* HI + O → OH + I (all species adsorbed on Si-terminated IrSi(011), unit cell with b < a < c): rev-vdW-DF2 (remark: this method missed its lab check) activation barrier with respect to the separately adsorbed reactants 0.09 eV
* wurtzite cadmium sulphide (P6_3mc), point defect Al_{i}: r²SCAN+rVV10 with HSE06 band edges (remark: a lower state may be missing; the guest may have taken a host atom's site; a charge may not be stable) E(2+/+) - E_VBM 1.67 eV, E_CBM - E(2+/+) 0.56 eV
* formation of [TiCl3]⁻ together with rearranged [NC4H8]⁺ by electron impact on TiCl3(NC4H8)(g), ligand: pyrrolidino: PBE0-D3(BJ)//ωB97X-D3(BJ) (remark: not checked against measurements) Eth (thermochemical, 0 K) 6.25 eV
* a-C:H with a hydrogen content of 36 at.% (simulation cell C96H54), one Ne atom, at one supercell's bottleneck, with a closest Ne–H contact of 1.99 Å and its centre 1.89 Å from the nearest atom of the empty host: transition-state theory on r²SCAN+rVV10 (remark: not checked against measurements; the glass is a bond-switching model; uncertain by an order of magnitude or more; a real film may be far more permeable) log_10 of the 25 °C dilute-gas permeability through that cell, expressed in mol s⁻¹ m⁻¹ Pa⁻¹ -20.4, log_10 of the 200 °C dilute-gas permeability through that cell, expressed in mol s⁻¹ m⁻¹ Pa⁻¹ -17.8, log_10 of the 400 °C dilute-gas permeability through that cell, expressed in mol s⁻¹ m⁻¹ Pa⁻¹ -16.5